hybrid DFT (HSE06) predicts that the (001) surface of TiGeO4 (space group #88) (10.2 Å film) has an E_vac − E_VBM of 8.32 eV.
revPBE predicts that a sheet of ZrSnS4 has an E_vac − E_VBM of 6.53 eV.
DFT (PBE) predicts that the (100) surface of t-hafnium dioxide (5.3 Å film) has an E_vac − E_VBM of 4.74 eV.
DFT (LDA) predicts that a two-dimensional crystal of Bi3AsSe6 (space group #8) (2 layers) (remark: doubtful) has an E_vac − E_VBM of 5.55 eV.
DFT (r2SCAN) predicts that a sheet of GeBi2Te4 (space group R-3m) (1 layer) has an E_vac − E_VBM of 5.44 eV.
DFT (PBE) predicts that the (010) surface of Ga4PAs3 (space group Cm) (4.0 Å film) has an E_vac − E_VBM of 5.30 eV.
DFT (PBEsol) gives the (010) surface of CdHg4ZnSe6 (space group Cm) (12.8 Å film) an E_vac − E_VBM of 5.42 eV.
HSE03 gives the (11-20) surface of CuPt-ordered In0.5Al0.5P (6.0 Å film) an E_vac − E_VBM of 5.79 eV.
DFT (PBEsol) gives the (10-10) surface of wurtzite HgSe (space group P63mc) (7.5 Å film) an E_vac − E_VBM of 5.29 eV. In the lab, HgSe (F-43m) shows an ionisation energy of 5.8 eV (photoelectric threshold).
LAK predicts that the (001) surface of alpha-cristobalite GeO2 (space group P41212) (5.5 Å film) has an E_vac − E_VBM of 8.54 eV.
PBE+D3 predicts that the (010) surface of Hg2ZnTe3 (space group #44) (13.8 Å film) has an E_vac − E_VBM of 4.96 eV.
DFT (PBEsol) gives the (11-20) surface of cadmium silicon arsenide (space group #160) (8.2 Å film) an E_vac − E_VBM of 4.91 eV.